Computed values

α-AlF3(01-12) with one added AlF3 unit, reaction Al* + 3 F* + 2 SiI4(g) → AlFI2(g) + 2 SiFI3(g) at the added Al atom (originally bonded to 5 F), 1.92 nm² cell
functional: r²SCAN+rVV10
remark: this method missed its lab check on which materials etch
overall reaction energy per removed atom: 3.01 eV

bulk ZrF4 (C2/c), etch reaction ZrF4(s) + 4 CH4(g) → Zr(CH3)4(g) + 4 HF(g)
functional: r²SCAN+rVV10
overall reaction energy per removed atom: 12.60 eV

amorphous HfF4, reaction Hf* + 4 F* + 2 H2(g) → Hf vacancy + HfH2F2(g) + 2 HF(g) at a top Hf atom (originally bonded to 6 F), 1.39 nm² cell
functional: ωB97M-V//r²SCAN+rVV10
remark: r2SCAN+rVV10 missed its lab check on which materials etch; one site of one small amorphous model
overall reaction energy per removed atom: 7.25 eV

HfO2(-111) (monoclinic, chlorinated surface, 9.2 Cl/nm²), reaction Hf* + 4 Cl* + iPrOH(g) → Hf vacancy + HfCl3(OiPr)(g) + HCl(g) at a top Hf atom (originally bonded to 4 O and 3 Cl), in-plane supercell area: 1.31 nm2
functional: ωB97M-V//r²SCAN+rVV10
remark: r2SCAN+rVV10 missed its lab check on which materials etch; includes the strain of a crowded layer; may include a rearrangement of the surface
overall reaction energy per removed atom: 1.74 eV

fluorinated α-Al2O3(0001), with 10.2 F per nm², reaction Al* + 3 F* + 2 CO(g) → Al vacancy + AlF3(CO)2(g) at a top Al atom (originally bonded to 3 F and 3 O), in a rebuilt form of the surface, 1.37 nm² cell
functional: r²SCAN+rVV10
remark: not checked against measurements; the starting site has a lower form; the surface has many rebuilt forms, and lower ones may exist
overall reaction energy per removed atom: 3.56 eV